Task: estimate the HSEsol result for cubic BaWO<sub>3</sub> [Pm-3m].
Answer: density of states N(E) averaged over approximately E<sub>F</sub> ± 0.2 eV 0.275 states/eV per atom

Q: What does BEEF-vdW give for orthorhombic AlSBr [Pmn2<sub>1</sub>]?
A: The computed E<sub>g</sub> is 2.97 eV.

Q: What does HSE06 give for NbRu2Cu [P4/mmm]?
A: The formation energy is -0.12 eV/atom.

Task: estimate the HSE06 result for orthorhombic Ti<sub>4</sub>PdAu [Cmmm].
Answer: volume 16.4 A^3/atom

Task: estimate the PBEsol result for PdIn2 [Fm-3m].
Answer: C<sub>44</sub> 28.93 GPa, VRH Poisson's ratio 0.363, polycrystalline P-wave velocity 3.839 km/s, v<sub>t</sub> (polycrystal) 1.778 km/s and θ<sub>D</sub> from elastic constants 214.7 K

Task: estimate the PBEsol result for hexagonal BaRh<sub>3</sub>Al<sub>2</sub> [P6/mmm].
Answer: bulk modulus B<sub>0</sub> 124 GPa

Task: estimate the r2SCAN result for Cs2SrZn2SeS3 [Cm].
Answer: mean Se NN distance 2.531 angstrom and mean S NN distance 2.323 angstrom

Q: What does BLYP+D3(BJ) give for InAl4P5 [R3m] (-0.5% biaxial strain in the (0001) plane)?
A: The strain-induced change in total energy is 0.593 meV per atom and the mean in-plane stress σ<sub>∥</sub> (positive = tensile) is -0.899 GPa.

Q: What does PBEsol give for cubic CaSiO<sub>3</sub> perovskite [Pm-3m] (under biaxial strain of +4.5% in the (110) plane, other dimensions fixed)?
A: The computed direct band gap is 3.410 eV.

Task: estimate the r2SCAN result for Cd2SnSiAs4 [I-42m] (+1.2% uniaxial strain along [100]).
Answer: volume 26.2 A^3/atom

Q: What does N12 give for orthorhombic Hf<sub>6</sub>Ag<sub>5</sub>Au [Cmm2]?
A: The formation energy is -0.15 eV/atom.

Task: estimate the LDA result for tetragonal MgZnO<sub>2</sub> [P-4m2].
Answer: volume 11.3 A^3/atom